Computed values

Task: estimate the PBE0-D3(BJ)//ωB97X-D3(BJ) result for the product complex of the gas-phase protolysis Cu(Me-amd) + HI → CuI + HMe-amd (singlet; HMe-amd: N,N'-dimethylacetamidine, Me-amd: N,N'-dimethylacetamidinate) (remark: not checked against measurements).
Answer: enthalpy at 298 K relative to the separated reactants -309.3 kJ/mol

Task: estimate the r²SCAN-D4//PBE0-D3(BJ) result for the gas-phase reaction NbCl5(C2H4) → NbCl5 + C2H4 (remark: not checked against measurements).
Answer: bond dissociation enthalpy at 298 K 21.9 kJ/mol

Task: estimate the transition-state theory on rev-vdW-DF2//r²SCAN+rVV10 result for the reaction Ru(dmbd)(CO)3 → Ru(dmbd)(CO)2* + CO* (Ru(dmbd)(CO)3 = tricarbonyl(2,3-dimethylbutadiene)ruthenium) at a full inhibitor layer of butanethiol (bound by BuSH → C4H9S* + ½ H2; 5.6 per nm²), less one molecule per cell, on clean (100) surface of TiN (1.78 nm² supercell, gas pressure 10 Pa) (remark: not checked against measurements; a spectator ligand has slipped on or left its metal; from a constrained structure, not a true saddle; its electronic state is in doubt; other bonds change too; the inhibitors move aside, over an unknown barrier; the reference layer relaxed to a lower form; with estimated vibrations).
Answer: log10 of the rate constant of the reaction from the adsorbed state in s⁻¹ (250 °C) -16.3

Task: estimate the r²SCAN + Boltzmann transport with electron-phonon scattering result for ZrNi2Si2 (I4/mmm) (remark: this method missed its lab check on Hall coefficients for a constant mean free path).
Answer: ordinary weak-field Hall coefficient at 295 K (negative if electron-like) (field along a) 0.986 ×10⁻¹⁰ m³/C, ordinary weak-field Hall coefficient at 295 K (negative if electron-like) (field along c) 0.426 ×10⁻¹⁰ m³/C, ordinary weak-field Hall coefficient at 295 K (negative if electron-like) (averaged over directions) 0.800 ×10⁻¹⁰ m³/C and phonon-limited Hall mobility at 295 K (from the means over directions) 6.5 cm²/(V s)

Q: What does r2SCAN meta-GGA give for an O atom (bonded to 2 In and 1 Ga; 3.19 Å from the defect) at an O vacancy (charge 0; the missing O was bonded to 1 In, 1 Ga and 1 Zn; nearest metals Zn at 1.5 Å, Ga at 1.6 Å, In at 2.5 Å, Ga at 3.1 Å and Ga at 3.1 Å) in amorphous In-Ga-Zn oxide (In:Ga:Zn = 1:3:2) (remark: such values missed their lab check; a learned potential made the glass)?
A: The quadrupole coupling C_Q of ¹⁷O is 5.01 MHz and the field-gradient asymmetry η is 0.58.

Task: estimate the r²SCAN on r²SCAN+rVV10 geometries result for a surface O atom (bonded to Hf, and to Hf of the adsorbate; level with the adsorbate-free surface's top heavy atom) beside the adsorbed product of the step (O)2Hf(C5H5)(NMe2)* + H2O → (O)2Hf(C5H5)(OH)* + HNMe2 (earlier: HfCp(NMe2)3 binds at O-H and loses NMe2 as HNMe2, then the grafted group loses NMe2 as HNMe2 to another O-H) on hydroxylated m-HfO2(-111) with terminal and bridging OH coverages of 2.3 and 2.3 nm⁻² (adsorption density 0.76 nm⁻²) (remark: the product may have lower forms).
Answer: Bader charge of O (ground state) -1.22 e and Bader charge of O (with the core hole, counting its charge) -0.74 e

Task: estimate the r²SCAN+rVV10 result for Cl2 adsorbed on 4H-SiC(0001), with one OH on each top Si atom (coverage 1.02 per nm², intact) (remark: an idealized termination).
Answer: deformation energy of the surface 0.02 eV, deformation energy of the adsorbate 0.00 eV, interaction energy of the deformed adsorbate and surface -0.29 eV, nonlocal dispersion term of the adsorption energy -0.13 eV, zero-point energy change on adsorption 0.02 eV and highest harmonic wavenumber of the adsorbate 518 cm-1

Task: estimate the HSE06 hybrid DFT result for host O atom near the interface of a-Al2O3 on a-InGaZn4O7 (5.1 Å into the amorphous Al2O3 from interface 2, total charge +1, reaction: O-H → H on another O, sought towards the channel's middle) (remark: one path at one site in one model; not checked against measurements).
Answer: forward barrier 1.61 eV

Task: estimate the LAK ΔSCF on r²SCAN geometries result for an O atom (neighbours Zn at 1.93 Å (which has 4 O), In at 2.10 Å (5 O), In at 2.11 Å (4 O); 2.45 Å from the defect) at interstitial H (charge -1; as H on metal; nearest metals Zn at 1.7 Å, In at 2.0 Å, Zn at 2.7 Å, In at 2.8 Å and In at 3.2 Å) in indium zinc oxide (amorphous, 2 In per 1 Zn) (remark: not checked against measurements; a learned potential made the glass; usually not the lowest form at this charge; without the cell's charged background, about 0.2 eV higher per unit of positive charge).
Answer: core-level O 1s binding-energy shift (relative to its element's mean in the defect-free film) -0.38 eV

Task: estimate the HSE06-D3(BJ)//r²SCAN+rVV10 result for the reaction OH* + PhPO3H2 → C6H6O3P* + H2O (PhPO3H2 = phenylphosphonic acid) on non-crystalline Al2O3 with 7.2 surface OH groups per square nanometer (1.11 nm² of surface per supercell) (remark: not checked against measurements; one patch of a glass that a learned potential made; the slab has a lower form).
Answer: reaction energy (from the separated reactants to the adsorbed products) -2.38 eV, reaction energy (from the separated reactants to the separated products) -1.39 eV and desorption energy of the gaseous product 1.00 eV

Q: What does r²SCAN on r²SCAN+rVV10 geometries give for adsorbed atomic Br on bare RuAl (110) substrate (adsorption density 1.00 nm⁻²)?
A: The work function with the adsorbate is 4.83 eV.

Q: What does r²SCAN+rVV10 with HSE06 band edges give for Ti on In's site in In3AlAs4 (P-43m) (an ordered alloy) (remark: this method missed its lab check on levels)?
A: The zero phonon line (hole capture at charge 0) is 0.70 eV, the relaxation energy (hole capture at charge 0) is 0.13 eV, the mean phonon energy (hole capture at charge 0) is 28 meV, the lower bound on the Huang Rhys factor (hole capture at charge 0) is 4.7, the classical barrier to nonradiative capture (hole capture at charge 0) is 0.63 eV and the emission width at 300 K (hole capture at charge 0) is 0.20 eV.

Q: What does HSE06 + Boltzmann transport with a constant mean free path give for HfCd (P4/nmm) (r2SCAN structure) (remark: the same calculation in r2SCAN missed its lab check; a component's sign depends on the scattering that is assumed)?
A: The ordinary weak-field Hall coefficient at 295 K (negative if electron-like) (field along a) is 5.65 ×10⁻¹⁰ m³/C, the ordinary weak-field Hall coefficient at 295 K (negative if electron-like) (field along c) is -1.96 ×10⁻¹⁰ m³/C and the ordinary weak-field Hall coefficient at 295 K (negative if electron-like) (averaged over directions) is 3.11 ×10⁻¹⁰ m³/C.

Q: What does optB88-vdW//rev-vdW-DF2 give for the reaction SiH2SiH2* → 2 SiH2* on Si-terminated hexagonal MoSi2(10-11) (remark: the same calculation in rev-vdW-DF2 missed its lab check; the saddle has no imaginary mode on a rigid slab)?
A: The activation barrier from the adsorbed reactant is 0.42 eV.

Q: What does r²SCAN+rVV10 give for cation-deficient rocksalt GaN with 18.8% Zr and 6.25% compensating vacancies on the cation sublattice (zero external stress, random alloy modelled by one Ga36Zr9N48 SQS)?
A: The mean Bader charge of Ga is 1.71 e, the mean Bader charge of Zr is 2.40 e and the mean Bader charge of N is -1.73 e.

Task: estimate the ωB97X-D3(BJ) (ωB97X-V for some structures) result for the gas-phase oxidative addition W(CO)5 + Si2H6 → W(SiH3)2(CO)5.
Answer: activation entropy at 298 K and 1 bar (from separated reactants, singlet path) -156.8 J/(mol K) and zero-point contribution to the activation enthalpy (from separated reactants, singlet path) 4.1 kJ/mol

Task: estimate the HSE06 on r²SCAN geometries result for a Zn atom (neighbours O at 1.94, 1.95, 1.95 and 2.22 Å; nearest metal In at 2.92 Å; 4.21 Å from the defect) at an O vacancy (charge +1; the missing O was bonded to 2 Ga and 2 Zn; nearest metals Ga at 1.6 Å, Zn at 1.9 Å, Zn at 2.4 Å, Ga at 2.4 Å and Zn at 3.5 Å) in amorphous InGaZnO4 (remark: not checked against measurements; a learned potential made the glass; the isotropic part lacks core polarization; this form is never the stable one in HSE06).
Answer: isotropic ⁶⁷Zn hyperfine coupling 10.3 MHz, principal ⁶⁷Zn hyperfine value (smallest in size) 9.6 MHz, principal ⁶⁷Zn hyperfine value (middle in size) 9.7 MHz and principal ⁶⁷Zn hyperfine value (largest in size) 11.5 MHz

Q: What does DD-r²SCAN + one-dimensional multiphonon theory with HSE06 coupling give for the W interstitial in Si-I (M_tot = 1 μ_B at q = +1, M_tot = 0 μ_B at q = 0) (remark: from an extrapolated curve; other routes probably dominate; such values missed their lab check badly, and real capture can be far faster)?
A: The direct multiphonon capture cross-section at 300 K (hole capture at charge 0) is 4.3e-17 cm².

Q: What does rev-vdW-DF2//r²SCAN+rVV10 give for the reaction Hf(NO3)4 → HfN4O12* (with its ring open) at a full inhibitor layer of acetylacetone (enol) (bound by Hacac → C5H7O2* + ½ H2; 2.5 per nm²) on bare Ru(0001) (1.57 nm² cell) (remark: not checked against measurements; from a constrained structure, not a true saddle; the inhibitors move aside, over an unknown barrier; the top may be a constrained point on the way into the layer)?
A: The transition-state energy (relative to the separated reactants) is -0.07 eV.

Task: estimate the transition-state theory on r²SCAN+rVV10 result for MoCl5 adsorbed on a full inhibitor layer of (dimethylamino)trimethylsilane (bound by SiMe3(NMe2) + H* → SiC3H9* + C2H7N; 2.7 per nm²), less one molecule per cell, on native oxide of tungsten, modeled as amorphous WO3 with 4.1 OH per nm² (1.46 nm² of surface per supercell) (remark: not checked against measurements; one patch of a glass that a learned potential made; with estimated vibrations).
Answer: Arrhenius activation energy of molecular desorption (400 °C) 0.79 eV, log10 of the prefactor of molecular desorption in s⁻¹ (400 °C) 17.3, log10 of the rate constant of molecular desorption in s⁻¹ (250 °C) 9.7, log10 of the rate constant of molecular desorption in s⁻¹ (400 °C) 11.4 and log10 of the rate constant of molecular desorption in s⁻¹ (550 °C) 12.4

Task: estimate the r2SCAN meta-GGA result for InP (No. 216) (under [100] uniaxial compressive stress).
Answer: volume change (at 12% compressive strain) -3.5 %, volume change (at 14% compressive strain) -4.1 %, volume change (at 16% compressive strain) -4.8 %, volume change (at 18% compressive strain) -5.6 %, volume change (at 20% compressive strain) -6.4 % and volume change (at 22% compressive strain) -7.2 %

Task: estimate the PBEsol on r²SCAN geometries result for the (111) ISF in GaSb (No. 216) (3% tensile strain normal to the plane, including the work done against the constant normal stress).
Answer: step in an electron's potential energy across the fault (going towards the cation face) -0.022 eV

Task: estimate the r²SCAN-D4//ωB97X-D3(BJ) result for gaseous CoCl2(PH3)⁺ (quintet, cation of: dichloro(phosphine)cobalt) (remark: a ground state's spin is unsure).
Answer: electronic energy of the triplet relative to the quintet 0.09 eV

Task: estimate the r2SCAN meta-GGA result for GaAs (F-43m) (under a constant hydrostatic tension of 2 GPa, in shear on (111) along [11-2], other stresses relaxed, stress and strain counted from the hydrostatic state).
Answer: strain enthalpy (at 1.4% shear strain) 0.6 meV/atom, strain enthalpy (at 3.5% shear strain) 3.4 meV/atom, strain enthalpy (at 7% shear strain) 12.9 meV/atom, strain enthalpy (at 10.5% shear strain) 28.1 meV/atom, strain enthalpy (at 14% shear strain) 48.0 meV/atom and strain enthalpy (at 17.5% shear strain) 72.2 meV/atom